Crystal & Space group & Case & Method & Surface formation energy [J m⁻²] \\
\hline
HfTiN2 & P4/mmm & (110) surface & r2SCAN+rVV10 & 1.87 \\
WRh(011) & Pmma, no. 51 & - & DFT (r2SCAN) & 2.81 \\
Au7CdAl2(001) & I4/mmm, no. 139 & - & DFT (r2SCAN) & 0.96 \\
PrSiI(0001) & P-3m1, no. 164 & - & r2SCAN+rVV10 & 0.12 \\